Within DFT (r2SCAN), ordered Ta2W9Sb0.5P0.5 (P4mm, No. 99) is found to have a weighted surface energy γ̄ (Wulff shape) of 0.84 J/m^2, a fraction of the Wulff shape covered by the predominant {hkl} family of 81 %, an equilibrium morphology flatness of 8.22, an elongation of the equilibrium crystal habit of 1 and an equilibrium morphology sphericity of 0.48. Zr3(CN2)N3 (Pmmm, No. 47) was studied in DFT (r2SCAN), where its weighted surface energy γ̄ (Wulff shape) equals 0.97 J/m^2, its fraction of the Wulff shape covered by the predominant {hkl} family equals 46 %, its equilibrium morphology flatness equals 1.07, its elongation of the equilibrium crystal habit equals 1.07, its equilibrium morphology sphericity equals 0.86 and its formation energy at a particle size of 5 nm equals -1.170 eV per atom. Ga4SbAs3 (P-43m) was studied in r2SCAN+rVV10, where its weighted surface energy γ̄ (Wulff shape) equals 0.78 J/m^2, its equilibrium morphology flatness equals 1, its elongation of the equilibrium crystal habit equals 1, its equilibrium morphology sphericity equals 0.92 and its formation energy at a particle size of 5 nm equals -0.201 eV per atom.